r²SCAN run on Ca2PdAuAl4 (Amm2) finished: Au quadrupolar coupling constant C_Q (absolute value) = 166 MHz, highest NQR transition frequency for Au = 86.6 MHz
r²SCAN run on Mg₄AgAu (C2/m) finished: EFG tensor eigenvalue V_zz for Au = -5.84 ×10²¹ V/m², η_Q(Au) = 0.90, Au quadrupolar coupling constant C_Q (absolute value) = 77.2 MHz, highest NQR transition frequency for Au = 43.5 MHz
r²SCAN with spin–orbit coupling run on SrPt₄P₆ (C2/c) (remark: The undoped crystal's own electrons and holes change the coefficient by 10 μV/K or more up to 10¹⁸ per cm³ at 600 K and up to 10¹⁹ at 900 K, and the second set's often at heavier doping and lower temperature too. Those values, of which some even have their sign reversed, hang on the gap, and on giving electrons and holes the same relaxation time. r2SCAN usually makes a gap too narrow. HSE06 gives these bands a gap of 0.84 eV) finished: Seebeck coeff. (intrinsic, 3rd most conductive direction, 900 K) = -6 uV/K
r²SCAN run on Zr₄Ru₃Ir (Pmmm), 193Ir Mössbauer spectroscopy finished: Ir quadrupole splitting = 1.05 mm/s, EFG tensor eigenvalue V_zz for Ir = 6.81 ×10²¹ V/m², η_Q(Ir) = 0.15
r²SCAN with spin–orbit coupling run on VNi₁₂Ga₃ (P4/mmm) finished: MCA constant = 0.18 MJ/m³, MCA energy = 0.040 meV per magnetic atom
r²SCAN run on amorphous Si50N39H11 at 2.552 g/cm³ (remark: a learned potential made the glass) finished: DC dielectric constant = 12.125
r²SCAN with spin–orbit coupling run on ordered W₀.₇₅Mo₀.₂₅SeS (P3m1), free holes (remark: The undoped crystal's own electrons and holes change the coefficient by 10 μV/K or more up to 10¹⁹ per cm³ at 900 K, and the second set's often at heavier doping and lower temperature too. Those values hang on the gap, and on giving electrons and holes the same relaxation time. r2SCAN usually makes a gap too narrow. HSE06 gives these bands a gap of 0.95 eV) finished: peak thermoelectric power factor per relaxation time at 600 K for a thermopower magnitude of 100 μV/K or more = 8.8 ×10¹⁰ W/(m K² s)
HSE06 with spin–orbit coupling run on BaAl₂Se₄ (Cccm), n-type conduction finished: Seebeck coefficient (1e+21 cm⁻³ doping, 600 K) = -76 uV/K
r²SCAN with HSE06 band edges run on YSc₂N₃ (P3̄m1), Nᵢ center (remark: further charges may be stable) finished: acceptor level (-1/0) below E_c = 0.09 eV
r²SCAN+rVV10 run on Bi2In3S7 (Cmc21) finished: root-mean-square displacement of bismuth atoms along a at 298 K = 0.134 angstrom, root mean square displacement (RMSD) of Bi along the crystallographic b axis at 298 K = 0.128 angstrom, rms thermal displacement of Bi atoms parallel to c at 298 K = 0.129 angstrom, root-mean-square displacement of indium atoms along a at 298 K = 0.143 angstrom, root mean square displacement (RMSD) of In along the crystallographic b axis at 298 K = 0.128 angstrom, rms thermal displacement of In atoms parallel to c at 298 K = 0.140 angstrom
r²SCAN with spin–orbit coupling run on Bi₂Ge₂Se₅ (P3̄m1) (remark: The undoped crystal's own electrons and holes change the coefficient by 10 μV/K or more up to 10¹⁹ per cm³ at 600 K and up to 10²⁰ at 900 K, and the second set's often at heavier doping and lower temperature too. Those values hang on the gap, and on giving electrons and holes the same relaxation time. r2SCAN usually makes a gap too narrow. HSE06 gives these bands a gap of 0.39 eV) finished: Seebeck coefficient at zero doping and T = 300 K = 34 uV/K
r²SCAN run on Pd₄AuB (C2/c) finished: EFG tensor eigenvalue V_zz for Au = 0.91 ×10²¹ V/m², η_Q(Au) = 0.21, Au quadrupolar coupling constant C_Q (absolute value) = 12.1 MHz, highest NQR transition frequency for Au = 6.09 MHz